According to PET-MAD-S 1.6 (machine-learned potential), PW (P-6m2) has a G_H of 130.5 GPa, an isotropic Young's modulus in the Voigt–Reuss–Hill (VRH) scheme of 334.1 GPa, an elastic stiffness c11 of 374.2 GPa, an elastic stiffness c12 of 144.8 GPa, an elastic stiffness c13 of 198.6 GPa and an elastic stiffness c33 of 486.6 GPa.
At the PET-OMat-S (machine-learned potential) level, AlAuHf (P-6m2) shows a G_H of 65.24 GPa, an isotropic Young's modulus in the Voigt–Reuss–Hill (VRH) scheme of 167.2 GPa, an elastic stiffness c11 of 240.0 GPa, an elastic stiffness c12 of 96.21 GPa, an elastic stiffness c13 of 80.41 GPa and an elastic stiffness c33 of 171.9 GPa.
According to SevenNet-l3i5 (machine-learned potential), AgCu₄Ni₃ (Pmm2) has a G_H of 47.18 GPa, an isotropic Young's modulus in the Voigt–Reuss–Hill (VRH) scheme of 127.3 GPa, a VRH Poisson's ratio of 0.349, a longitudinal wave velocity of the polycrystalline aggregate of 4.700 km s⁻¹, a v_t (polycrystal) of 2.262 km s⁻¹ and a θ_D from the mean sound velocity of 329.6 K.
According to EAM (force field), Zr4CoPd (P4/mcc) has a G_H of 24.14 GPa, an isotropic Young's modulus in the Voigt–Reuss–Hill (VRH) scheme of 68.11 GPa, an elastic stiffness c11 of 146.4 GPa, an elastic stiffness c12 of 134.0 GPa, an elastic stiffness c13 of 104.9 GPa and an elastic stiffness c33 of 166.1 GPa.
According to EAM (force field), Ta₂TiW₈ (C2/m) has a G_H of 123.3 GPa, an isotropic Young's modulus in the Voigt–Reuss–Hill (VRH) scheme of 318.4 GPa, a VRH Poisson's ratio of 0.291, a longitudinal wave velocity of the polycrystalline aggregate of 4.909 km s⁻¹, a v_t (polycrystal) of 2.665 km s⁻¹ and a θ_D from the mean sound velocity of 348.8 K.
At the PET-OMat-S (machine-learned potential) level, Ag₃Au₉Mg₂Pd₂ (C2) shows a G_H of 26.35 GPa, an isotropic Young's modulus in the Voigt–Reuss–Hill (VRH) scheme of 73.46 GPa, a frequency of the highest optical mode at Γ in the computed cell of 239.2 1/cm, a mixing enthalpy with respect to I4/mmm MgPdAu₆ and I4/mmm MgPdAg₆ of -15.00 meV per atom, a VRH Poisson's ratio of 0.394 and a longitudinal wave velocity of the polycrystalline aggregate of 3.277 km s⁻¹.
According to hybrid DFT (HSE06), GaPTe2Se2 (P1) has a G_H of 11.50 GPa, an isotropic Young's modulus in the Voigt–Reuss–Hill (VRH) scheme of 28.05 GPa, a VRH Poisson's ratio of 0.220, a longitudinal wave velocity of the polycrystalline aggregate of 2.635 km s⁻¹, a v_t (polycrystal) of 1.579 km s⁻¹ and a θ_D from the mean sound velocity of 165.8 K.
At the DFT (PBEsol) level, BiHfO₆Sr₂ (P2₁/c) shows a G_H of 68.06 GPa, an isotropic Young's modulus in the Voigt–Reuss–Hill (VRH) scheme of 174.8 GPa, a VRH Poisson's ratio of 0.284, a longitudinal wave velocity of the polycrystalline aggregate of 5.460 km s⁻¹, a v_t (polycrystal) of 2.996 km s⁻¹ and a θ_D from the mean sound velocity of 408.5 K.
According to PET-MAD-S 1.6 (machine-learned potential), Ca₄Ga₈Ge₃Sn (I4/mmm) has a G_H of 28.07 GPa, an isotropic Young's modulus in the Voigt–Reuss–Hill (VRH) scheme of 69.69 GPa, a frequency of the highest optical mode at Γ in the computed cell of 229.7 1/cm, a VRH Poisson's ratio of 0.241, a longitudinal wave velocity of the polycrystalline aggregate of 3.927 km s⁻¹ and a v_t (polycrystal) of 2.293 km s⁻¹.
At the MACE-MPA-0 (machine-learned potential) level, Bi₆O₈S (R-3) shows a G_H of 23.45 GPa, an isotropic Young's modulus in the Voigt–Reuss–Hill (VRH) scheme of 56.46 GPa, an elastic stiffness c11 of 80.19 GPa, an elastic stiffness c12 of 19.03 GPa, an elastic stiffness c13 of 14.62 GPa and an elastic stiffness c33 of 42.77 GPa.
At the EAM (force field) level, CoPt₈ (I4/mmm) shows a G_H of 73.62 GPa, an isotropic Young's modulus in the Voigt–Reuss–Hill (VRH) scheme of 203.5 GPa, an elastic stiffness c11 of 394.3 GPa, an elastic stiffness c12 of 213.9 GPa, an elastic stiffness c13 of 253.5 GPa and an elastic stiffness c33 of 360.6 GPa.
According to DFT (PBEsol), Ba₃SSeTe (P2/m) has a G_H of 21.89 GPa, an isotropic Young's modulus in the Voigt–Reuss–Hill (VRH) scheme of 55.20 GPa, a VRH Poisson's ratio of 0.261, a longitudinal wave velocity of the polycrystalline aggregate of 3.698 km s⁻¹, a v_t (polycrystal) of 2.103 km s⁻¹ and a θ_D from the mean sound velocity of 210.0 K.
According to DFT (PBEsol), AlHf₂Pt₂Sb (I-42d) has a G_H of 68.21 GPa, an isotropic Young's modulus in the Voigt–Reuss–Hill (VRH) scheme of 178.0 GPa, an elastic stiffness c11 of 227.3 GPa, an elastic stiffness c12 of 116.0 GPa and an elastic stiffness c13 of 113.8 GPa.
According to DFT (PBEsol), N₄OSTi₄ (Cm) has a G_H of 23.27 GPa, an isotropic Young's modulus in the Voigt–Reuss–Hill (VRH) scheme of 62.19 GPa, a frequency of the highest optical mode at Γ in the computed cell of 862.6 1/cm, a VRH Poisson's ratio of 0.337, a longitudinal wave velocity of the polycrystalline aggregate of 5.649 km s⁻¹ and a v_t (polycrystal) of 2.804 km s⁻¹.
According to PET-OMat-S (machine-learned potential), Co5Ni2 (C2/m) has a G_H of 94.85 GPa, an isotropic Young's modulus in the Voigt–Reuss–Hill (VRH) scheme of 240.2 GPa, a VRH Poisson's ratio of 0.266, a longitudinal wave velocity of the polycrystalline aggregate of 5.738 km s⁻¹, a v_t (polycrystal) of 3.239 km s⁻¹ and a θ_D from the mean sound velocity of 485.1 K.
According to PET-OMAD-S (machine-learned potential), Ag₇AuBi₂In₄Sb₂ (Cm) has a G_H of 14.45 GPa, an isotropic Young's modulus in the Voigt–Reuss–Hill (VRH) scheme of 40.48 GPa, a frequency of the highest optical mode at Γ in the computed cell of 146.8 1/cm, a VRH Poisson's ratio of 0.401, a longitudinal wave velocity of the polycrystalline aggregate of 2.958 km s⁻¹ and a v_t (polycrystal) of 1.202 km s⁻¹.
According to MACE-MPA-0 (machine-learned potential), Fe₂Nb₄NiPtSn₄ (I-4) has a G_H of 70.12 GPa, an isotropic Young's modulus in the Voigt–Reuss–Hill (VRH) scheme of 185.7 GPa, a frequency of the highest optical mode at Γ in the computed cell of 257.6 1/cm, a mixing enthalpy with respect to I-42d Nb₂FePtSn₂ and I-42d Nb₂FeNiSn₂ of 0.513 meV per atom, a VRH Poisson's ratio of 0.324 and a longitudinal wave velocity of the polycrystalline aggregate of 5.422 km s⁻¹.
At the PET-MAD-S 1.6+D3(BJ) (machine-learned potential) level, AsGa₂In₂Sb₃ (Amm2) shows a G_H of 24.96 GPa, an isotropic Young's modulus in the Voigt–Reuss–Hill (VRH) scheme of 64.08 GPa, a VRH Poisson's ratio of 0.284 and an empirically predicted hardness H_V of 3.768 GPa.
According to Stillinger-Weber (force field), Hg₃Te₅Zn₂ (I-4m2) has a G_H of 16.18 GPa, an isotropic Young's modulus in the Voigt–Reuss–Hill (VRH) scheme of 43.46 GPa, an elastic stiffness c11 of 73.96 GPa, an elastic stiffness c12 of 30.03 GPa, an elastic stiffness c13 of 36.69 GPa and an elastic stiffness c33 of 61.96 GPa.
At the PET-OMat-S (machine-learned potential) level, W2RuPt (I4/mmm) shows a G_H of 156.2 GPa, an isotropic Young's modulus in the Voigt–Reuss–Hill (VRH) scheme of 399.1 GPa, an elastic stiffness c11 of 414.5 GPa, an elastic stiffness c12 of 279.1 GPa, an elastic stiffness c13 of 195.6 GPa and an elastic stiffness c33 of 519.1 GPa.
According to PET-OMat-S (machine-learned potential), Hf3ZrCo4Ni4Zn4 (P-43m) has a G_H of 39.13 GPa, an isotropic Young's modulus in the Voigt–Reuss–Hill (VRH) scheme of 108.0 GPa, a frequency of the highest optical mode at Γ in the computed cell of 227.8 1/cm, a mixing enthalpy with respect to F-43m ZrCoNiZn and F-43m HfCoNiZn of 0.305 meV per atom and a VRH Poisson's ratio of 0.380.
At the PET-OMat-S (machine-learned potential) level, AuIrNb₅V (Pmm2) shows a G_H of 76.14 GPa, an isotropic Young's modulus in the Voigt–Reuss–Hill (VRH) scheme of 202.1 GPa, a frequency of the highest optical mode at Γ in the computed cell of 298.6 1/cm, a mixing enthalpy with respect to Pm-3 V₆IrAu and Pm-3 Nb₆IrAu of 33.04 meV per atom, a VRH Poisson's ratio of 0.327 and a longitudinal wave velocity of the polycrystalline aggregate of 5.198 km s⁻¹.
According to EAM (force field), Cu₂NiPt (I-4m2) has a G_H of 59.72 GPa, an isotropic Young's modulus in the Voigt–Reuss–Hill (VRH) scheme of 161.1 GPa, an elastic stiffness c11 of 212.8 GPa, an elastic stiffness c12 of 148.3 GPa, an elastic stiffness c13 of 161.2 GPa and an elastic stiffness c33 of 236.6 GPa.
According to DFT (r2SCAN), Ag₂As₆SiSn₃ (P1) has a G_H of 24.18 GPa, an isotropic Young's modulus in the Voigt–Reuss–Hill (VRH) scheme of 63.78 GPa, a frequency of the highest optical mode at Γ in the computed cell of 370.4 1/cm, a mixing enthalpy with respect to Cc AgSn₂As₃ and Cc AgSi₂As₃ of 7.417 meV per atom, a VRH Poisson's ratio of 0.319 and a longitudinal wave velocity of the polycrystalline aggregate of 4.057 km s⁻¹.